DFT results

Q: What does rev-vdW-DF2 give for the transition state for H diffusion into Rh(100) (most weakly held atom of an adsorbed H layer, 15.5 atoms per nm² (9 per cell), remainder left on the surface, between the shallow (≤ 2.15 Å) and deeper (2.15–4.3 Å) minima, both lowest-energy sites)?
A: The height of H above the clean surface's top atoms is -2.45 Å, the distance from H to the nearest Rh is 1.68 Å, the distance from H to the nearest other H of the layer is 3.99 Å and the Bader charge of H is -0.10 e.

Task: estimate the PBEsol on rescaled r²SCAN geometries result for an additional F atom in a-Ta50Si20N30 (in one cell, at the most stable site, with nearby atoms Ta 2.07, Si 2.48, Ta 2.63 Å away, without zero-point energy) (remark: not checked against measurements; the glass itself settled at a site, which makes this unsure; a learned potential made the glass).
Answer: solution energy at the most stable site (per atom, from F2 gas) -3.41 eV

Q: What does r²SCAN give for a Ga atom (bonded to 4 O at 1.82 to 1.87 Å) (the lower in coupling of 2 such) in amorphous form of Ga2O3 (defect-free, melt-quenched sample 5) (remark: such values missed their lab check; a learned potential made the glass)?
A: The quadrupole coupling C_Q of ⁷¹Ga is 7.7 MHz and the field-gradient asymmetry η is 0.85.

Q: What does LAK on r²SCAN geometries give for an O atom (bonded to 1 Ga and 3 Zn; 3.63 Å from the defect) at an O vacancy (charge 0; the missing O was bonded to 4 Zn; nearest metals Zn at 1.6 Å, Zn at 1.8 Å, Zn at 1.9 Å, Zn at 2.6 Å and Ga at 3.5 Å) in In-Ga-Zn oxide (amorphous, 1:3:6 metal atomic ratio) (remark: such values missed their lab check; a learned potential made the glass)?
A: The quadrupole coupling C_Q of ¹⁷O is 1.39 MHz.

Q: What does HSE06 at r²SCAN's lattice give for Be-site B adjacent to Be-site B in wurtzite beryllium monoxide (charge -2, C1 symmetry, local vibrational mode: the highest of 2, shared by the defect's B and B) (remark: its lab check passed, but had no case like this)?
A: The harmonic wavenumber is 1437 cm-1.

Task: estimate the HSE06 result for Si-site Al adjacent to Si-site Sc in 4H-carborundum in P63mc (global-minimum configuration found for each charge state) (remark: not checked against measurements).
Answer: change in formation energy at a hydrostatic volume change of -1.5% (charge -1, Fermi level at the valence band top) 281 meV, change in formation energy at a hydrostatic volume change of +1.5% (charge -1, Fermi level at the valence band top) -277 meV, change in formation energy at -2% biaxial strain in the (001) plane (charge -1, Fermi level at the valence band top) 712 meV, change in formation energy at +2% biaxial strain in the (001) plane (charge -1, Fermi level at the valence band top) -913 meV, change in formation energy at -1% strain under uniaxial stress along [100] in the most favourable orientation (charge -1, Fermi level at the valence band top) 82 meV and change in formation energy at +1% strain under uniaxial stress along [100] in the most favourable orientation (charge -1, Fermi level at the valence band top) -207 meV

Q: What does r²SCAN give for Be_i diffusion in TaC (tantalum(IV) carbide) in Fm-3m (remark: not checked against measurements)?
A: The migration barrier (in all three dimensions) is 2.22 eV and the solution energy at the highest saddle (against bulk Be) is 5.86 eV.

Task: estimate the r²SCAN on r²SCAN+rVV10 geometries result for an N atom (in C2H6N; bonded to 2 C, and to Hf of the surface) of reacted SiH(NMe2)3 (split into C4H13N2Si (on Hf and O) and C2H6N (on Hf)) on bare, unpassivated (001) surface of the monoclinic polymorph of HfO2 (surface concentration Γ = 0.95 nm⁻²) (remark: the surface is metastable, as it has a lower form; other products may be lower).
Answer: Bader charge of N (ground state) -1.31 e, Bader charge of N (with the core hole, counting its charge) -1.20 e and adsorbate's gain of Bader electrons with the core hole (which overstates the charge transfer) 0.30